Calculated properties

With DFT-PBE, we obtain for LaScSi2O7 (C2) a ⟨d⟩ from the La site to its 6 NNs of 2.451 Å.